G0W0@r2SCAN gives tetragonal Al2GaTi (I4/mmm, no. 139) a lifetime of electrons at 2 eV by G0W0 of 8.0 fs, an inelastic mean free path of electrons at 2 eV by G0W0 of 2.3 nm, an inelastic mean free path of electrons at 5 eV by G0W0 of 1.3 nm, a lifetime of holes at 2 eV by G0W0 of 5.5 fs and an inelastic mean free path of holes at 2 eV by G0W0 of 4.6 nm.
DD-r2SCANH with spin-orbit coupling gives tetragonal ordered Mg0.6Hg0.4Se (I-4m2, no. 119) an excess of the least direct gap over the band gap by DD-r2SCANH of 0.00 eV.
DFT-r2SCAN predicts that tetragonal Al2Sc4O (I4/mmm, no. 139) has an energy of formation of -1.14 eV/atom.
Ziman's formula (on r2SCAN's electron-phonon coupling, with PBEsol's spin-orbit correction) predicts that Sc3PtCu2 (P-3m1) has a rise of the phonon-limited resistivity with temperature at 300 K of 0.350 % per K.
Boltzmann equation in r2SCAN gives HgZn2Te3 (Cc) a share of the lattice thermal conductivity that is tunnelling between modes at 300 K by the Boltzmann equation in r2SCAN of 5.71 %, a ratio of the best direction's lattice thermal conductivity to the worst's at 300 K by the Boltzmann equation in r2SCAN of 1.18, a lattice thermal conductivity in its worst direction at 300 K by the Boltzmann equation in r2SCAN of 1.62 W/(m K), a mean width of the phonons, as a share of their frequency, at 300 K by the Boltzmann equation in r2SCAN of 2.36 % and a mean lattice thermal conductivity at 300 K by the Boltzmann equation in r2SCAN of 1.78 W/(m K).
ensemble Monte Carlo (on r2SCAN's valleys corrected by HSE06) gives RuAsTe (P21/c) a drift velocity of electrons at 100 kV/cm of 0.64 10⁷ cm/s.
DFT-r2SCAN predicts that trigonal V6C2N (P-31m, no. 162) has a coherence length without defects in r2SCAN of 787 nm, a London penetration depth without defects in r2SCAN of 70 nm, a product of λ and the phonons' mean square energy in r2SCAN of 573 meV² and a logarithmic mean energy of the phonons that couple of 31.6 meV.
DFT-r2SCAN predicts that monoclinic Rh6FeB3 (Cm, no. 8) has an energy of formation of -0.29 eV/atom.
DFT-r2SCAN gives the (110) surface plane of orthorhombic GaMg2BiN4 (Pmn2_1, no. 31) a surface energy of 1.41 J/m2.
perturbation theory (r2SCAN) gives rhombohedral ordered GeTe0.75Se0.25 (R3m, no. 160) an electronic permittivity, as AMSET was given it of 36.1.
r2SCAN, of the electrons alone, at long wavelengths gives triclinic Tl2Te3O7 (P-1, no. 2) a refractive index of 2.168 and a birefringence of 0.273.
DFT-r2SCAN gives Sr3Mg3Hg8 (Immm) a phonon-limited resistivity at 300 K of 43.6 μΩ cm.
DFT-r2SCAN gives inverse spinel nickel gallate (Imma, no. 74) an energy of formation of -1.86 eV/atom.
HSE06+TS gives trigonal Ge2As2Se5 (P-3m1, no. 164) (scheme: MBD-FI, parts: layers) an exfoliation energy in HSE06+TS of 13.9 meV/Å².
DFT-r2SCAN gives tetragonal HgZr (P4/mmm, no. 123) a ratio of the second-greatest to the greatest of the three principal plasma energies of 1, a share of sunlight that a flat surface absorbs of 44 %, a transmittance of daylight through a film 10 nm thick of 35 %, a plasmonic quality −ε1/ε2 at 633 nm of 0.00, a reflectance at 633 nm of 41 % and a contrast of the reflectance between polarisations at 633 nm of 4 points.
DFT-r2SCAN predicts that orthorhombic Ni6Sr3Si2P4 (Immm, no. 71) has a volume of 16.6 Å³/atom.